{"compound": "TiHfNiAu", "space_group": "P4mm", "method": "PBEsol", "orientationally averaged ρλ figure of merit [10⁻¹⁶ Ω m²]": 12.68, "ρ0λ within the basal plane [10⁻¹⁶ Ω m²]": 11.07, "ρ0λ along c [10⁻¹⁶ Ω m²]": 17.87, "Poisson's ratio νH in the Hill approximation": 0.307, "longitudinal sound speed in the polycrystalline material [km/s]": 4.442, "shear sound speed (polycrystalline) [km/s]": 2.345}
{"compound": "ZnMoNbTi", "space_group": "P4mm", "method": "PBEsol", "orientationally averaged ρλ figure of merit [10⁻¹⁶ Ω m²]": 10.24, "ρ0λ within the basal plane [10⁻¹⁶ Ω m²]": 9.902, "ρ0λ along c [10⁻¹⁶ Ω m²]": 11.01, "Poisson's ratio νH in the Hill approximation": 0.351, "longitudinal sound speed in the polycrystalline material [km/s]": 5.457, "shear sound speed (polycrystalline) [km/s]": 2.617}
{"compound": "PdPtRhTa", "space_group": "I4̄m2", "method": "PBEsol", "orientationally averaged ρλ figure of merit [10⁻¹⁶ Ω m²]": 11.27, "ρ0λ within the basal plane [10⁻¹⁶ Ω m²]": 12.47, "ρ0λ along c [10⁻¹⁶ Ω m²]": 9.452, "Poisson's ratio νH in the Hill approximation": 0.309, "longitudinal sound speed in the polycrystalline material [km/s]": 5.147, "shear sound speed (polycrystalline) [km/s]": 2.704}
{"compound": "Y₂AsTe", "space_group": "R3m", "method": "PBEsol", "orientationally averaged ρλ figure of merit [10⁻¹⁶ Ω m²]": 23.64, "ρ0λ within the basal plane [10⁻¹⁶ Ω m²]": 17.36, "ρ0λ along c [10⁻¹⁶ Ω m²]": 85.55, "Poisson's ratio νH in the Hill approximation": 0.243, "longitudinal sound speed in the polycrystalline material [km/s]": 4.728, "shear sound speed (polycrystalline) [km/s]": 2.755}
{"compound": "CuLaSi₂", "space_group": "R3̄m", "method": "PBEsol", "orientationally averaged ρλ figure of merit [10⁻¹⁶ Ω m²]": 22.68, "ρ0λ within the basal plane [10⁻¹⁶ Ω m²]": 19.81, "ρ0λ along c [10⁻¹⁶ Ω m²]": 31.95, "Poisson's ratio νH in the Hill approximation": 0.311, "longitudinal sound speed in the polycrystalline material [km/s]": 5.235, "shear sound speed (polycrystalline) [km/s]": 2.740}
{"compound": "ZnRu₂W", "space_group": "P4/mmm", "method": "PBEsol", "orientationally averaged ρλ figure of merit [10⁻¹⁶ Ω m²]": 12.04, "ρ0λ within the basal plane [10⁻¹⁶ Ω m²]": 8.641, "ρ0λ along c [10⁻¹⁶ Ω m²]": 56.32, "Poisson's ratio νH in the Hill approximation": 0.337, "longitudinal sound speed in the polycrystalline material [km/s]": 5.322, "shear sound speed (polycrystalline) [km/s]": 2.640}
{"compound": "AgPt₂Hf", "space_group": "P4/mmm", "method": "PBEsol", "orientationally averaged ρλ figure of merit [10⁻¹⁶ Ω m²]": 15.85, "ρ0λ within the basal plane [10⁻¹⁶ Ω m²]": 12.51, "ρ0λ along c [10⁻¹⁶ Ω m²]": 34.04, "Poisson's ratio νH in the Hill approximation": 0.347}
{"compound": "Au₂RhSc", "space_group": "I4/mmm", "method": "PBEsol", "orientationally averaged ρλ figure of merit [10⁻¹⁶ Ω m²]": 24.45, "ρ0λ within the basal plane [10⁻¹⁶ Ω m²]": 34.18, "ρ0λ along c [10⁻¹⁶ Ω m²]": 15.59, "Poisson's ratio νH in the Hill approximation": 0.319, "longitudinal sound speed in the polycrystalline material [km/s]": 4.404, "shear sound speed (polycrystalline) [km/s]": 2.272}
{"compound": "MgPtIn", "space_group": "I4mm", "method": "PBEsol", "orientationally averaged ρλ figure of merit [10⁻¹⁶ Ω m²]": 12.75, "ρ0λ within the basal plane [10⁻¹⁶ Ω m²]": 12.04, "ρ0λ along c [10⁻¹⁶ Ω m²]": 14.45, "Poisson's ratio νH in the Hill approximation": 0.355}
{"compound": "InAg₂Pt", "space_group": "I4̄m2", "method": "PBEsol", "remark": "doubtful: it relaxed to a cell whose proportions differ from the given one's by over 8%", "orientationally averaged ρλ figure of merit [10⁻¹⁶ Ω m²]": 9.252, "ρ0λ within the basal plane [10⁻¹⁶ Ω m²]": 10.14, "ρ0λ along c [10⁻¹⁶ Ω m²]": 7.870, "Poisson's ratio νH in the Hill approximation": 0.393, "longitudinal sound speed in the polycrystalline material [km/s]": 3.813, "shear sound speed (polycrystalline) [km/s]": 1.600}
{"compound": "CaCu5", "space_group": "F-43m", "method": "PBEsol", "remark": "doubtful: two programs disagree under PBEsol", "orientationally averaged ρλ figure of merit [10⁻¹⁶ Ω m²]": 13.48}
{"compound": "AlGaLa", "space_group": "P6̄m2", "method": "PBEsol", "orientationally averaged ρλ figure of merit [10⁻¹⁶ Ω m²]": 17.79, "ρ0λ within the basal plane [10⁻¹⁶ Ω m²]": 15.76, "ρ0λ along c [10⁻¹⁶ Ω m²]": 23.98, "Poisson's ratio νH in the Hill approximation": 0.201, "longitudinal sound speed in the polycrystalline material [km/s]": 5.002, "shear sound speed (polycrystalline) [km/s]": 3.062}
{"compound": "Pt₂Mo", "space_group": "Fd3̄m", "method": "PBEsol", "orientationally averaged ρλ figure of merit [10⁻¹⁶ Ω m²]": 26.04}
{"compound": "AlAgZr₂", "space_group": "P4/mmm", "method": "PBEsol", "orientationally averaged ρλ figure of merit [10⁻¹⁶ Ω m²]": 10.89, "ρ0λ within the basal plane [10⁻¹⁶ Ω m²]": 8.762, "ρ0λ along c [10⁻¹⁶ Ω m²]": 21.17, "Poisson's ratio νH in the Hill approximation": 0.307, "longitudinal sound speed in the polycrystalline material [km/s]": 5.084, "shear sound speed (polycrystalline) [km/s]": 2.683}
{"compound": "Ge₃C", "space_group": "P3m1", "system": "biaxial ε∥ = -2.4%, (101̄0) plane", "method": "r2SCAN", "remark": "doubtful", "orientationally averaged ρλ figure of merit [10⁻¹⁶ Ω m²]": 43.80}
{"compound": "CuY₂Mg", "space_group": "P4/mmm", "method": "PBEsol", "orientationally averaged ρλ figure of merit [10⁻¹⁶ Ω m²]": 14.41, "ρ0λ within the basal plane [10⁻¹⁶ Ω m²]": 14.72, "ρ0λ along c [10⁻¹⁶ Ω m²]": 13.81, "Poisson's ratio νH in the Hill approximation": 0.304, "longitudinal sound speed in the polycrystalline material [km/s]": 4.212, "shear sound speed (polycrystalline) [km/s]": 2.237}